At the r²SCAN+rVV10 level, CsFePuS3 (P21/m) shows an occupied Pu 5f band centre relative to E_F of -0.98 eV, a number of 3p electrons per sulfur atom in filled states of 4.7 and an occupied S 3p band centre relative to E_F of -3.34 eV.

At the r²SCAN level, CdVCe2As2O2 (No. 115) shows an occupied Ce 4f band centre relative to E_F of -0.76 eV.

At the r²SCAN+rVV10 level, Ce6PaS12 (R-3) shows an occupied Ce 4f band centre relative to E_F of -0.48 eV.

At the r²SCAN+rVV10 level, GaSr2 (No. 139) shows an occupied Ga 4s band centre relative to E_F of -5.76 eV.

At the r²SCAN level, LiCeZrS4 (Imma) shows an occupied Ce 4f band centre relative to E_F of -0.41 eV.

At the r²SCAN level, MnRbCs2H6 (No. 139) shows an occupied Cs 5p band centre relative to E_F of -10.21 eV, an occupied Rb 4p band centre relative to E_F of -13.13 eV and an occupied Mn 3d band centre relative to E_F of -4.12 eV.

At the r²SCAN level, CoMn (No. 221) shows an occupied Mn 3d band centre relative to E_F of -2.13 eV.